Simulation summary

| formula | symmetry | system | functional | remark | result |
|---|---|---|---|---|---|
| the product complex of the gas-phase protolysis TaH3(CH3O)2 + H2 → TaH4(CH3O) + CH3OH | - | singlet | r2SCAN-D4//ωB97X-D3(BJ) | not checked against measurements | enthalpy at 298 K relative to the separated reactants 122.1 kJ/mol |
| MgO | Fm-3m | Li on Mg's site, charge +1, spin 1, about Cs symmetry, nucleus: O with 5 Mg at 2.12 to 2.23 Å and 1 Li at 2.31 Å, with the most spin, mean of 2 alike | hybrid DFT (HSE06) | HSE06, which gave the structure, may spread the hole too far | net p spin on the atom (in its PAW sphere) 0.518 electrons |
| oxygen ingress at the (100) face of copper | - | weakest-bound atom of a 5.1 atoms/nm² O adlayer (3 per supercell), from its preferred adsorption site to its preferred subsurface site in the top 2.15 Å, others still adsorbed | BEEF-vdW + harmonic transition-state theory on rescaled rev-vdW-DF2 geometries and vibrations | not checked against measurements | log10 of the rate constant in s⁻¹ (200 °C) -2.7; log10 of the rate constant in s⁻¹ (300 °C) 0.1; log10 of the rate constant in s⁻¹ (400 °C) 2.0 |
| solution equilibrium [Mo(H2O)6]^3+ + C2H4O7P2^4- <=> [Mo(C2H5O7P2)(OH)(H2O)3]^- + 2 H2O (water as solvent) | - | ligand, in any protonation state: 1-hydroxyethane-1,1-diphosphonate | PBE0-D3(BJ)/SMD//B3LYP-D4 with no outer waters | the same calculation in ωB97M-V/SMD missed its lab check; the method's mean absolute error on like measurements is 10.0 log units | log10 of the binding constant at 25 °C 50.7 |
| Ge | Fd-3m | ordered alloy with aluminum at a site fraction x = 1/16 on the germanium sublattice, F-43m Ge15Al cell, zero net charge, [111] tensile loading, transverse and shear stresses relaxed | DFT (r2SCAN) | - | transverse strain (perpendicular to the load and to [1-10], at 1% tensile strain) -0.2 %; transverse strain (perpendicular to the load and to [1-10], at 2.5% tensile strain) -0.5 %; transverse strain (perpendicular to the load and to [1-10], at 5% tensile strain) -0.9 %; transverse strain (perpendicular to the load and to [1-10], at 7.5% tensile strain) -1.2 %; transverse strain (perpendicular to the load and to [1-10], at 10% tensile strain) -1.4 %; transverse strain (perpendicular to the load and to [1-10], at 12.5% tensile strain) -1.7 % |
| Rh(100) surface carrying 0.9 adsorbed fluorine atoms per nm², with no termination before adsorption | - | simulation cell with a 1.15 nm² cross-section parallel to the surface | r2SCAN+rVV10 | from a provisional projection; its electronic state is in doubt | mean ICOHP of the intact back bonds to Rh before the modification (surface Rh bonded to 1 F of the added atoms) -1.33 eV; mean ICOHP of the intact back bonds to Rh after the modification (surface Rh bonded to 1 F of the added atoms) -1.21 eV |
| Si-terminated bare CoSi2(111) surface (outermost trilayer Si-Co-Si) | - | I atom (in I2Si; bonded to Si) of reacted SiI4 (split into I2Si (on Co and Si) and 2 × I (on Co and Si)), coverage 0.91 × 10¹⁴ cm⁻² | r2SCAN+rVV10 | other products may be lower | bond length I-Si 2.46 Å; height above the adsorbate-free surface's top heavy atom 3.7 Å |
| zircon-type ZrSiO4 | - | fluorine–fluorine complex (F_{O}–F_{O}), charge +1, spin 1/2, about C2 symmetry, nucleus: O with 1 Si at 1.61 Å and 2 Zr at 2.14 to 2.20 Å, 2.14 Å from the atom with the most spin, mean of 2 alike | DD-PBE0 on HSE06 geometries | this charge is never the stable one; the sign means little, as η is near 1 | quadrupole coupling eQVzz/h of ¹⁷O -2.86 MHz |
| amorphous GaZnO_x (Ga/Zn = 5/1) | - | H atom (neighbours Ga at 1.71 Å (which has 4 O), Zn at 1.74 Å (3 O); nearest O at 2.61 and 2.64 Å) at an O vacancy holding one H (charge 0; as H on metal; the missing O was bonded to 2 Ga and 1 Zn; nearest metals Ga at 1.8 Å, Zn at 2.0 Å, Ga at 2.2 Å, Ga at 2.6 Å and Ga at 2.8 Å) | HSE06 on r2SCAN geometries | a learned potential made the glass; it may ionize in a larger cell; this form is never the stable one in HSE06 | net s spin on the atom (in its PAW sphere) 0.026 electrons |
| an antiparallel bilayer of CdI2-type ZnBr2 on SnS2 midway between AbC AcB and AbC BaC stacking | - | sites lettered from the bottom, anions in capitals, strained to a common lattice | HSE06-D3(BJ) on r2SCAN+rVV10 geometries | not checked against measurements; sensitive to the layer spacing, which this method didn't relax | energy relative to AbC AcB stacking 17.42 meV per unit cell |
| IrO2 | P42/mnm | Na on Ir's site, rich limits set by the pure elements or spontaneous vacancies, ignoring other compounds | RPBE on r2SCAN geometries | not checked against measurements | solution energy (Ir-rich, Na from bulk Na) -0.66 eV; solution energy (O-rich, Na from bulk Na) -2.49 eV |
| GaF3(01-12) at its fivefold site | - | reaction Ga* + 3 F* + 3 iPrOH(g) → Ga vacancy + Ga(OiPr)3(g) + 3 HF(g) at a top Ga atom (originally bonded to 5 F), simulation cell with a 2.01 nm² cross-section parallel to the surface | RPBE//r2SCAN+rVV10 | r2SCAN+rVV10 missed its lab check on which materials etch | overall reaction energy per atom removed 3.28 eV |
| the gas-phase protolysis TiBr4 + CH3SH → Ti(CH3S)Br3 + HBr | - | - | ωB97X-D3(BJ) | - | Ti-S distance (new bond in the first product) 2.20 Å; Ti-S Mayer bond order (new bond in the first product) 1.35; Hirshfeld charge on the Ti in the first product 0.29 e; H-Br distance (new bond in the second product) 1.42 Å; H-Br Mayer bond order (new bond in the second product) 0.99 |
| anatase TiO2 | - | vanadium atom occupying a titanium lattice site, total spin moment of 1 μB in the 0 charge state and 2 μB in the -1 charge state | HISS | the carrier changes its orbital on the way; the host also self-traps holes; such barriers missed their lab check, and real ones can be far lower | Marcus capture barrier (hole capture at charge -1) 0.88 eV |
| dissociation of cyclo[CCHCHCHCH]* into cyclo[CCCHCHCH]* and H* on Sc/Si-terminated ScSi(010) (c < a < b setting) | - | - | harmonic transition-state theory on r2SCAN+rVV10//rev-vdW-DF2 | the same calculation in rev-vdW-DF2 missed its lab check on barriers | log10 of the forward rate constant in s⁻¹ (200 °C) 2.1; log10 of the forward rate constant in s⁻¹ (300 °C) 4.1; log10 of the forward rate constant in s⁻¹ (400 °C) 5.5; log10 of the backward rate constant in s⁻¹ (300 °C, per site at unit coverages) 3.2 |
| reconstructed, unterminated β-Si3N4(0001) slab | - | one impact of a neutral 25 eV Br atom, normal incidence, impact line 1.78 Å from a N atom 0.8 Å below the top and 0.46 Å from a Si atom 1.9 Å below the top, slab at 0 K, at peak force on the projectile | r2SCAN molecular dynamics | one trajectory, not a mean | force on the projectile 34.0 eV/Å; distance from the projectile to the nearest Si atom 1.69 Å; depth of the projectile (below the host's highest atom, negative above it) 0.39 Å; kinetic energy of the projectile 10.54 eV |
| InGaZnO4 (space group R3m) doped with 3.1×10²¹ cm⁻³ Br on 6.25% of the O sites | - | Ga and Zn in separate layers, periodic neutral dopants, site beside 1 Ga and 3 Zn, undoped r2SCAN lattice, site symmetry 3m, no SOC | LAK on r2SCAN geometries | not checked against measurements; the structure may be peculiar to so small a cell; the Fermi level is uncertain | Fermi level above the conduction band edge 1.720 eV |
| Al2O3 on Al0.25Ga0.75N(0001) | - | Al atom (bonded to 4 O at 1.74 to 1.85 Å; 3.3 Å from the defect's centre; 4.8 Å into the amorphous Al2O3 from the interface at the Ga face (0001) of Al0.25Ga0.75N) at interstitial H (charge +1; 4.9 Å into the amorphous Al2O3 from the interface at the N face (000-1) of Al0.25Ga0.75N) in a stack | HSE06 ΔSCF | atoms' shifts narrowly missed their lab check; one small model of the interface; the glass has partly ordered; the frozen core made Al's shifts 12% off in test molecules; includes this model's interface dipole | core-level Al 2p binding-energy shift (relative to the mean line inside the Al0.25Ga0.75N without the defect) 2.00 eV |
| ZnTe | - | manganese atom occupying a zinc lattice site, Δμi = 0 for all elements, relative to the elemental phases | r2SCAN+rVV10 with HSE06 band edges | not checked against measurements | formation energy with Fermi level in mid gap -0.05 eV; most stable charge with Fermi level in mid gap 0.00 e |
| Ru(0001), with a full layer of H in fcc hollows | - | C atom (in a molecule with no bond to the surface; bonded to 2 H, C and Ga; one of 3 alike) of intact adsorbed GaEt3, coverage 0.99 per nm² | r2SCAN+rVV10 | - | bond length C-H 1.10 Å; bond length C-C 1.53 Å; bond length C-Ga 1.98 Å; height above the adsorbate-free surface's top heavy atom 3.9 Å |
| the reaction Ru(EtCp)2* + H* → Ru(EtCp)* + EtCpH* on Al/Ru-terminated RuAl(110) | - | EtCpH: 1-ethylcyclopentadiene | r2SCAN+rVV10//rev-vdW-DF2 | this method puts whole depositions too far uphill; the slab's lower magnetic state isn't used | reaction energy (each species adsorbed separately) -1.43 eV |
| gas-phase ligand-exchange reaction TaH(CH3)3Cl + AlH3 → TaH2(CH3)3 + AlH2Cl | - | - | collision-limit rate theory on r2SCAN-D4//ωB97X-D3(BJ) | not checked against measurements; no saddle was found, and the real rate may be far lower; the pair may be trapped as a complex | log10 of an upper bound on the rate constant in cm³ molecule⁻¹ s⁻¹ (100 °C, high-pressure limit) -10.2; log10 of an upper bound on the rate constant in cm³ molecule⁻¹ s⁻¹ (200 °C, high-pressure limit) -9.8; log10 of an upper bound on the rate constant in cm³ molecule⁻¹ s⁻¹ (300 °C, high-pressure limit) -9.6; log10 of an upper bound on the rate constant in cm³ molecule⁻¹ s⁻¹ (400 °C, high-pressure limit) -9.5 |
| solid Gd(thd)3(bipy) | - | hypothetical molecular crystal built by substitution into the Dy analogue's structure, P-1, 2 f.u. per primitive cell | PBE0-D4//rev-vdW-DF2 | the same calculation in rev-vdW-DF2 missed its lab check on differences between like compounds | static sublimation energy (no vibrations) 176.7 kJ/mol; sublimation enthalpy at 298 K 172.4 kJ/mol; D4 dispersion part of the static sublimation energy 220.9 kJ/mol |
| zinc-blende ZnS(110) at 1 ML H2S (one per top Zn), a third of it split into SH and H | - | surface Zn atom (bonded to 3 S, and to N of the adsorbate; 2.0 Å below the adsorbate-free surface's top heavy atom) beside reacted aniline (bonded to the surface, from which H2S came loose), coverage 0.82 × 10¹⁴ cm⁻² | HSE06 ΔSCF on r2SCAN+rVV10 geometries | its lab check passed, but had no case like this; the surface is metastable, as it has a lower form; other products may be lower | core-level Zn 2p3/2 binding-energy shift (relative to the substrate's own line) 0.20 eV |
| HfB2 | P6/mmm | vacancy-mediated migration of cobalt, Hf-site substitutional–vacancy pair, vacancy also on the Hf site | PBEsol on r2SCAN geometries | not checked against measurements; may not be converged with the cell's size | solute-vacancy binding energy (positive if they attract) -0.03 eV |
| reaction Ni(Me-amd)2* → Ni(CH3NC(CH3)NCH2)(Me-amd)* + H* on Ni/Si-terminated NiSi(111) precovered with 3.9 I per nm² | - | 1.54 nm² cell, Me-amd: N,N'-dimethylacetamidinate | rev-vdW-DF2 | this method missed its lab check on clean surfaces' barriers; the surface itself rearranges; the layer rearranges into a higher form than its reference, and a lower one may exist; an adsorbed state may be short-lived; it may split as it lands; the barrier may be far too high, as the path may not begin at the reactant's lowest pose | activation barrier from the adsorbed reactant 1.29 eV |
| amorphous-phase AlOF | - | ligand transfer F* + AlH(CH3)2 → H* + AlF(CH3)2, which hands H to a top Al atom (originally bonded to 4 F and 2 O), simulation cell with a 1.39 nm² cross-section parallel to the surface | r2SCAN+rVV10 | one site of one small amorphous model; the saddle may be that of another motion; the starting site has a lower form | H-Al distance at the transition state (a bond that the reaction forms) 2.72 Å; Al-F distance at the transition state (a bond that the reaction forms) 2.87 Å; Al-H distance at the transition state (a bond that the reaction breaks) 1.59 Å; F-Al distance at the transition state (a bond that the reaction breaks) 1.97 Å; lower bound on the transition state's imaginary frequency 104 cm-1 |
| amorphous InGaZnO4 (cooled at 3 K/ps) | - | H atom (of a hydroxyl; nearest O at 0.982 and 1.82 Å; its O has Ga at 1.95 Å (which has 5 O), In at 2.12 Å (6 O)) at interstitial H (charge +1; as a hydroxyl; nearest metals Ga at 2.3 Å, Ga at 2.6 Å, In at 2.8 Å, Zn at 2.9 Å and In at 3.0 Å) | LAK on r2SCAN geometries | such values missed their lab check, which had only other elements; a learned potential made the glass; includes a lasting rearrangement of the glass | quadrupole coupling C_Q of ²H 0.241 MHz; field-gradient asymmetry η 0.04 |
| Sc/Mo-substituted TiO2 with the α-PbO2 crystal structure (2 Ti-site Sc and 1 Ti-site Mo per 16 f.u.) | - | most favorable arrangement found, P1 symmetry, no external stress | r2SCAN+rVV10 | not checked against measurements; the α-PbO2-type cell's phonons weren't tested | mean bond length of Sc 2.087 Å; effective coordination number of Sc 5.9; mean bond length of Ti 1.936 Å; effective coordination number of Ti 5.4; mean bond length of Mo 1.864 Å; effective coordination number of Mo 5 |
| OH-terminated α-cristobalite SiO2(101) bearing 4.9 single Si–OH groups per square nanometer | - | C atom (in C12H14O3Y; bonded to H, O and 2 C) of the adsorbed product of the step O-Y(MeCp)2* + O3 → O-Y(MeCp)(MeCpO3)* (earlier: Y(MeCp)3 binds at O-H and loses MeCp as MeCpH), coverage 0.61 × 10¹⁴ cm⁻² | r2SCAN on r2SCAN+rVV10 geometries | the product may have lower forms | Bader charge of C (ground state) 0.37 e; Bader charge of C (with the core hole, counting its charge) -0.61 e; adsorbate's gain of Bader electrons with the core hole (which overstates the charge transfer) 0.07 |
| W | Im-3m | ordered alloy with Be on 1 of 16 W sites, neutral W15Be cell of symmetry Pm-3m, in tension along [100], other stresses relaxed | RPBE | not checked against measurements; earlier instabilities weren't tested | ideal tensile strength (first peak of the true stress) 22.9 GPa; engineering tensile strain at the peak stress 12.5 %; change in the ideal tensile strength from the pure host's -16.3 % |
| NH2O⁻-driven scission of the Si–P bond of SiH2(OH)–PH2, a cluster model of P-doped silicon, in aqueous solution | - | with 3 extra explicit water molecules and 1 M etchant, via an associative route | LC-ωPBE-D3(BJ)/SMD//B3LYP-D4 | this method missed its lab check; the change with temperature is unreliable | log10 of the Eyring rate per bond in s⁻¹ (80 °C, 1 mol/L of etchant) 7.8 |